{"compound": "4H-SiC", "space_group": "P6₃mc", "system": "Mo_Si center, on the quasi-cubic site of Si, net spin 0 μB at charge +2 and 1 μB at charge +1", "method": "HSE06", "generalised configuration coordinate offset ΔQ between the +2 and +1 charge states [amu^½ Å]": 0.60, "ΔR_max between charge states +2 and +1 [angstrom]": 0.05}
{"compound": "quartz (SiO₂)", "space_group": "P3₂21", "system": "Liᵢ center, net spin 0 μB at charge +1 and 1 μB at charge 0", "method": "DD-r²SCAN", "remark": "one charge is never the lowest (negative U)", "generalised configuration coordinate offset ΔQ between the +1 and 0 charge states [amu^½ Å]": 4.69, "ΔR_max between charge states +1 and 0 [angstrom]": 0.55}
{"compound": "monoclinic HfO₂", "system": "Rh_Hf center, net spin 1 μB at charge -2 and 0 μB at charge -3, in a metastable form at charge -2", "method": "r2SCAN", "generalised configuration coordinate offset ΔQ between the -2 and -3 charge states [amu^½ Å]": 2.75, "ΔR_max between charge states -2 and -3 [angstrom]": 0.22}
{"compound": "monoclinic ZnGaInO₄", "space_group": "P2/m", "system": "(V_Ga + V_O) complex, with its cations ordered, on the O site with 2 Ga + 2 Zn neighbours at a mean 1.99 Å, net spin 2 μB at charge +1 and 1 μB at charge 0", "method": "DD-r²SCAN", "remark": "one charge is never the lowest (negative U)", "generalised configuration coordinate offset ΔQ between the +1 and 0 charge states [amu^½ Å]": 3.57, "ΔR_max between charge states +1 and 0 [angstrom]": 0.29}
{"compound": "diamond cubic Si", "space_group": "Fd-3m", "system": "(Ge_Si + V_Si) complex, net spin 1 μB at charge -1 and 0 μB at charge -2, in a metastable form at charge -1", "method": "r2SCAN", "remark": "one charge would lose its carrier to a band", "generalised configuration coordinate offset ΔQ between the -1 and -2 charge states [amu^½ Å]": 6.00, "ΔR_max between charge states -1 and -2 [angstrom]": 0.73}
{"compound": "beta-Si₃N₄", "space_group": "P6₃/m", "system": "(V_N + V_Si) complex, on the N site with 3 Si neighbours at a mean 1.74 Å, net spin 1 μB at charge 0 and 0 μB at charge -1, in a metastable form at charge 0", "method": "HSE06", "generalised configuration coordinate offset ΔQ between the 0 and -1 charge states [amu^½ Å]": 0.96, "ΔR_max between charge states 0 and -1 [angstrom]": 0.10}
{"compound": "α-Al2O3", "space_group": "R-3c", "system": "P on O's site, net spin 0 μB at charge +5 and 1 μB at charge +4", "method": "DD-r²SCAN", "remark": "it has rearranged away from the named sites; an unsure charge correction", "generalised configuration coordinate offset ΔQ between the +5 and +4 charge states [amu^½ Å]": 1.52, "ΔR_max between charge states +5 and +4 [angstrom]": 0.15}
{"compound": "wurtzite GaN", "system": "Nᵢ center, net spin 1 μB at charge +2 and 2 μB at charge +1", "method": "HSE06", "generalised configuration coordinate offset ΔQ between the +2 and +1 charge states [amu^½ Å]": 2.46, "ΔR_max between charge states +2 and +1 [angstrom]": 0.20}